DFT results

- CsCl-type LaHg (Pm-3m): r2SCAN ratio of absorption cross-section to particle volume for a small sphere suspended in water at wavelengths of 400 to 700 nm 26 μm²/μm³, ratio of absorption cross-section to particle volume for a small sphere suspended in water at wavelengths of 700 to 1350 nm 5.4 μm²/μm³
- Zr6ON2 (#58): r2SCAN ratio of absorption cross-section to particle volume for a small sphere suspended in water at wavelengths of 400 to 700 nm 16 μm²/μm³, ratio of absorption cross-section to particle volume for a small sphere suspended in water at wavelengths of 700 to 1350 nm 6.1 μm²/μm³
- Co3Ir2 (#12): r2SCAN ratio of absorption cross-section to particle volume for a small sphere suspended in water at wavelengths of 400 to 700 nm 9.7 μm²/μm³, ratio of absorption cross-section to particle volume for a small sphere suspended in water at wavelengths of 700 to 1350 nm 3.6 μm²/μm³
- Ba3Sr2Pt2 (#12): r2SCAN ratio of absorption cross-section to particle volume for a small sphere suspended in water at wavelengths of 400 to 700 nm 34 μm²/μm³, ratio of absorption cross-section to particle volume for a small sphere suspended in water at wavelengths of 700 to 1350 nm 7.6 μm²/μm³
- Cu6GaSn (#187): r2SCAN ratio of absorption cross-section to particle volume for a small sphere suspended in water at wavelengths of 400 to 700 nm 21 μm²/μm³, ratio of absorption cross-section to particle volume for a small sphere suspended in water at wavelengths of 700 to 1350 nm 1.9 μm²/μm³
- Hf2AuZn (#123): r2SCAN ratio of absorption cross-section to particle volume for a small sphere suspended in water at wavelengths of 400 to 700 nm 22 μm²/μm³, ratio of absorption cross-section to particle volume for a small sphere suspended in water at wavelengths of 700 to 1350 nm 6.6 μm²/μm³
- Y2RhZn6 (#164): r2SCAN ratio of absorption cross-section to particle volume for a small sphere suspended in water at wavelengths of 400 to 700 nm 17 μm²/μm³, ratio of absorption cross-section to particle volume for a small sphere suspended in water at wavelengths of 700 to 1350 nm 4.5 μm²/μm³
- ThCu2 (#191): r2SCAN ratio of absorption cross-section to particle volume for a small sphere suspended in water at wavelengths of 400 to 700 nm 22 μm²/μm³, ratio of absorption cross-section to particle volume for a small sphere suspended in water at wavelengths of 700 to 1350 nm 3.3 μm²/μm³